Computed values

Task: estimate the HSE06 result for Si on B's site in free-standing monolayer h-BN (remark: depends on the cell's size; a lower bound, as the guest's own compounds aren't counted; not checked against measurements).
Answer: ΔE_f, neutral charge state, B-rich, Si supplied by diamond-cubic Si 3.10 eV and ΔE_f, neutral charge state, N-rich, Si supplied by diamond-cubic Si 0.43 eV

Q: What does r2SCAN+rVV10 give for Sn_Ga in free-standing monolayer GaSe (remark: not checked against measurements)?
A: The formation energy when neutral (from α-Sn and solid Ga) is 1.79 eV.

Task: estimate the r2SCAN+rVV10 result for vanadium on W's site in free-standing monolayer WSe2 (2H) under 2% biaxial compression (remark: not checked against measurements).
Answer: neutral-defect formation energy versus bcc V and bcc W -0.31 eV

Q: What does r2SCAN+rVV10 give for As_Se point defect in suspended monolayer 1T-ZrSe2 (remark: depends on the cell's size; not checked against measurements)?
A: The q = 0 formation energy w.r.t. solid As and solid Se is 2.34 eV.

Task: estimate the rev-vdW-DF2 result for MoSi2N4 (monolayer, freestanding) with Si in place of one inner N atom (remark: the same atoms are lower as another defect; not checked against measurements).
Answer: formation energy when neutral (from diamond-structure Si and N2 gas) 6.49 eV

Task: estimate the HSE06 result for oxygen-for-tellurium substitution paired with a neighbouring tellurium vacancy within the same tellurium sublayer of free-standing 1L 2H-MoTe2 (remark: a lower bound, as the guest's own compounds aren't counted; not checked against measurements).
Answer: formation energy at q = 0 under molybdenum-rich conditions with O2 gas as the oxygen source 0.18 eV and formation energy at q = 0 under tellurium-rich conditions with O2 gas as the oxygen source 1.18 eV

Q: What does rev-vdW-DF2 give for a vacancy of Se in free-standing monolayer 1T-PtSe2 (remark: depends on the cell's size; not checked against measurements)?
A: The E^f[X^0] with μ_Se fixed at bulk elemental Se is 1.83 eV, the E^f(q = 0) at the Pt-rich limit is 1.39 eV and the E^f(q = 0) at the Se-rich limit is 1.83 eV.

Q: What does HSE06 give for In_Ga in free-standing monolayer GaS (remark: a lower bound, as the guest's own compounds aren't counted; not checked against measurements)?
A: The zero-charge defect formation energy, gallium-rich growth conditions, solid In as reference phase is 0.38 eV and the zero-charge defect formation energy, sulfur-rich growth conditions, solid In as reference phase is -1.17 eV.

Q: What does HSE06 give for substitutional Cl at the Zr site in a freestanding β-ZrNCl monolayer (remark: the same atoms are lower as another defect; not checked against measurements)?
A: The formation energy when neutral (from Cl2 gas and hcp Zr) is 11.43 eV.

Task: estimate the rev-vdW-DF2 result for Te substituting for S in free-standing monolayer 2H-WS2 (remark: not checked against measurements).
Answer: formation energy of the neutral defect relative to solid Te and α-S 1.34 eV

Task: estimate the r2SCAN+rVV10 result for Cu_Zr point defect in suspended monolayer 1T-ZrS2 (remark: a lower bound, as the guest's own compounds aren't counted; not checked against measurements).
Answer: energy of formation when neutral, zirconium-rich, taking copper from its fcc crystal 6.87 eV and energy of formation when neutral, sulfur-rich, taking copper from its fcc crystal 1.68 eV

Task: estimate the rev-vdW-DF2 result for an adatom of Sb on free-standing monolayer 2H-MoS2 (remark: not checked against measurements).
Answer: E^f[X^0] with μ_Sb fixed at bulk elemental Sb 2.43 eV

Q: What does rev-vdW-DF2 give for Zr_Hf point defect in suspended monolayer 1T-HfSe2 (remark: a lower bound, as the guest's own compounds aren't counted; not checked against measurements)?
A: The formation enthalpy of the neutral defect, ΔH_f(q = 0), Hf-rich, Zr chemical potential set by hcp Zr is -0.07 eV and the formation enthalpy of the neutral defect, ΔH_f(q = 0), Se-rich, Zr chemical potential set by hcp Zr is -3.89 eV.

Q: What does rev-vdW-DF2 give for NH on Se's site in free-standing monolayer InSe (remark: not checked against measurements)?
A: The formation energy when neutral (from N2 gas, H2 gas and solid Se) is 0.69 eV.

Task: estimate the rev-vdW-DF2 result for monolayer penta-PdSe2 (free-standing) containing Co_Pd (remark: not checked against measurements).
Answer: formation energy when neutral (from hcp Co and fcc Pd) 0.83 eV

Q: What does rev-vdW-DF2 give for Se_S point defect in suspended monolayer 1T-HfS2 (remark: not checked against measurements)?
A: The formation energy of the neutral defect relative to solid Se and α-S is 0.45 eV.